* amorphous InGaZnO_x (In/Ga/Zn molar ratio 3/1/2), O atom (bonded to 2 In, 1 Ga and 1 Zn at 1.87 to 2.34 Å), defect-free quenched configuration #6: r2SCAN with semicore states (remark: such values missed their lab check; a learned potential made the glass; the sign means little, as η is near 1) quadrupole coupling C_Q of ¹⁷O 2.29 MHz
* Lu6Ni2Sn (space group Immm), structure optimized with r2SCAN, axes chosen so that c > b > a: r2SCAN + spin-orbit coupling ballistic conductance per area (across the (001) plane) 0.152 ×10¹⁵ S/m², ballistic conductance per area (across the (100) plane) 0.170 ×10¹⁵ S/m², ballistic conductance per area (across the (010) plane) 0.153 ×10¹⁵ S/m², ballistic conductance per area (across the (110) plane) 0.164 ×10¹⁵ S/m², ballistic conductance per area (across the (101) plane) 0.168 ×10¹⁵ S/m², ballistic conductance per area (across the (011) plane) 0.153 ×10¹⁵ S/m²
* an isolated pair of neutral Ni and Se atoms, lowest electronic state found, relative to the separate atoms: scalar-relativistic r2SCAN (remark: not checked against measurements) interaction energy (1.2 Å apart) 34.22 eV, interaction energy (1.3 Å apart) 19.65 eV, interaction energy (1.4 Å apart) 10.48 eV, interaction energy (1.5 Å apart) 4.673 eV, interaction energy (1.6 Å apart) 1.022 eV, interaction energy (1.8 Å apart) -2.517 eV
* R3c-LiNbO3, 180° wall on (10-10), ferroelectric X wall, ε_1 = ε_2 = +2% (axis 3 polar): PBEsol (remark: not checked against measurements) wall energy 154.2 mJ/m², barrier for the whole wall to move one step 15.2 mJ/m², change in polarization across the wall 153.6 μC/cm²
* rutile stannic oxide (space group P42/mnm), native oxygen interstitial, charge +1, spin 1/2, about C1 symmetry, nucleus: O with 1 O at 1.31 Å and 2 Sn at 2.09 to 2.34 Å, part of the defect and with the most spin, mean of 2 alike: r2SCAN on HSE06 geometries net spin on the atom (in its Voronoi cell) 0.438 electrons
* a-Al2O3 with a surface OH coverage of 7.2 per nm², reaction O-H* + Ru(tmm)(CO)3 → O-Ru(CO)3(tmm·H)* (Ru(tmm)(CO)3 = tricarbonyl(trimethylenemethane)ruthenium) at a full inhibitor layer of (dimethylamino)trimethylsilane (bound by SiMe3(NMe2) + H* → SiC3H9* + C2H7N; 2.7 per nm²), 1.11 nm² periodic slab, gas held at 10 Pa: transition-state theory on ωB97M-V//r2SCAN+rVV10 (remark: not checked against measurements; one patch of a glass that a learned potential made; the slab has a lower form; with estimated vibrations) Arrhenius activation energy of the reaction from the adsorbed state (250 °C) 2.36 eV, log10 of the rate constant of the reaction from the adsorbed state in s⁻¹ (250 °C) -10.8, log10 of the reverse rate constant in s⁻¹ (250 °C) 4.2, log10 of the forward rate per site in s⁻¹, ignoring the reverse reaction (250 °C) -18.4
* oxygen vacancy (V_O) in the vicinity of the Si4O5N2/Si(001) interface, d = 0.4 Å into a-Si4O5N2 from interface 2, 2 Si nearest neighbors, E_F − E_V(Si) = 0, O2-molecule chemical potential: HSE06 (remark: one site in one model; not checked against measurements) formation energy (charge 0) 4.88 eV
* Pca2₁ Hf0.5Zr0.5O2 with 6.25% Sc on cation sites, compensated by vacancies on 1.56% of O sites, zero external stress, random alloy modelled by one Hf15Zr15Sc2O63 SQS: PBEsol (remark: not checked against measurements) computed band gap (counting any defect levels) 3.49 eV
* elemental silver (space group Fm-3m), free-standing 0.47 nm diameter [111] nanowire, 7-atom repeat unit: PBEsol on rescaled r2SCAN geometries (remark: not checked against measurements; run without spin, though it may be magnetic) excess energy over the bulk crystal (0 K) 1.207 eV/atom, excess energy per nominal surface area (0 K) 1.34 J/m²
* antipolar o-ZrO2 (Pbca) with 12.5% of cation sites occupied by Ga and 12.5% by Nb, zero external stress, random alloy modelled by one Zr24Ga4Nb4O64 SQS: r2SCAN (remark: not checked against measurements) computed band gap (counting any defect levels) 3.42 eV
* O vacancy with 2 neighboring O replaced by 2 N, near the a-HfO2/a-In2O3 interface, distance from interface 1 into the amorphous In2O3: 0.6 Å: HSE06 (remark: one site in one model) net spin moment (charge state +4) 0.00 μB
* amorphous In-Ga-O with In:Ga = 1:1, 10 O atoms (those within 4 Å of the defect) at an O vacancy (charge +2; the missing O was bonded to 4 In; nearest metals In at 2.1 Å, In at 2.2 Å, In at 2.5 Å, In at 2.7 Å and Ga at 3.7 Å): r2SCAN (remark: not checked against measurements; a learned potential made the glass; without the cell's charged background, about 0.2 eV higher per unit of positive charge) mean initial-state O 1s binding-energy shift (relative to the same atoms without the defect) -0.03 eV